ordered K<sub>1.5</sub>Rb<sub>0.5</sub>FCl (Pm) / PBEsol (remark: doubtful: it includes the strain energy of another functional's geometry) / mixing enthalpy with respect to Pma2 Rb<sub>2</sub>FCl and Pma2 K<sub>2</sub>FCl -9.001 meV per atom